Calculated properties

With r2SCAN + T-matrix and Boltzmann transport, we obtain for C on Al's site in wurtzite AlN [P63mc] (neutral, 1 unpaired electron, C relaxed off the site, 1e20 defects/cm³, averaged over directions) (remark: this method missed its lab check; leaves out scattering by the defect's spin or reorientation) a reduction in lattice thermal conductivity at room temperature of 43 % and a 1/κ_defective − 1/κ_pristine at room temperature of 2.2 m K/kW.
With PBEsol (partly with r2SCAN force constants) + T-matrix and Boltzmann transport, we obtain for Sn on Mg's site in MgO [Fm-3m] (neutral, 1e20 defects/cm³) (remark: the same calculation in r2SCAN missed its lab check) a reduction in lattice thermal conductivity at room temperature of 33 % and a 1/κ_defective − 1/κ_pristine at room temperature of 9.0 m K/kW.
With PBEsol (partly with r2SCAN force constants) + T-matrix and Boltzmann transport, we obtain for Cu(i) in c-boron nitride (1×10²⁰ cm⁻³ of defects in the -1 charge state, neglecting phonon-carrier scattering) (remark: the same calculation in r2SCAN missed its lab check on dopants that give free carriers; the defect's scattering is probably a little low; from a small supercell, whose images affect the defect strongly) a reduction in lattice thermal conductivity at room temperature of 71 % and a 1/κ_defective − 1/κ_pristine at room temperature of 2.9 m K/kW.
With PBEsol (partly with r2SCAN force constants) + T-matrix and Boltzmann transport, we obtain for interstitial C in cubic BAs [F-43m] (charge +1, 1 unpaired electron, no free-carrier scattering, 1e20 defects/cm³) (remark: the same calculation in r2SCAN missed its lab check on dopants that give free carriers; leaves out scattering by the defect's spin or reorientation; from a small supercell, whose images affect the defect strongly) a reduction in lattice thermal conductivity at room temperature of 88 % and a 1/κ_defective − 1/κ_pristine at room temperature of 5.9 m K/kW.
Calculations on S on O's site in ZnInGaO4 [R3m] (ordered model, (1 Ga + 3 Zn)-coordinated O site, neutral, 1e20 defects/cm³, averaged over directions) with PBEsol (partly with r2SCAN force constants) + T-matrix and Boltzmann transport (remark: the same calculation in r2SCAN missed its lab check; the real, disordered material conducts heat much less well; probably a little high, from the phonon mesh) yield a reduction in lattice thermal conductivity at room temperature of 12 % and a 1/κ_defective − 1/κ_pristine at room temperature of 6.1 m K/kW.
Calculations on Te(Ge) in diamond-cubic germanium [Fd-3m] (1×10²⁰ cm⁻³ of defects in the +2 charge state, neglecting phonon-carrier scattering) with HSE06 (partly with r2SCAN force constants) + T-matrix and Boltzmann transport (remark: the same calculation in r2SCAN missed its lab check on dopants that give free carriers; from a small supercell, whose images affect the defect strongly) yield a reduction in lattice thermal conductivity at room temperature of 28 % and a 1/κ_defective − 1/κ_pristine at room temperature of 5.8 m K/kW.
Calculations on Sc on Al's site in alpha-Al2O3 [R-3c] (neutral, 1e20 defects/cm³, averaged over directions) with PBEsol (partly with r2SCAN force constants) + T-matrix and Boltzmann transport (remark: the same calculation in r2SCAN missed its lab check) yield a reduction in lattice thermal conductivity at room temperature of 12 % and a 1/κ_defective − 1/κ_pristine at room temperature of 3.7 m K/kW.
Calculations on O(P) in 3C-gallium phosphide (1×10²⁰ cm⁻³ of defects in the -1 charge state, neglecting phonon-carrier scattering) with HSE06 (partly with r2SCAN force constants) + T-matrix and Boltzmann transport (remark: the same calculation in r2SCAN missed its lab check on dopants that give free carriers; the defect's scattering is probably a little low; from a small supercell, whose images affect the defect strongly) yield a reduction in lattice thermal conductivity at room temperature of 66 % and a 1/κ_defective − 1/κ_pristine at room temperature of 17 m K/kW.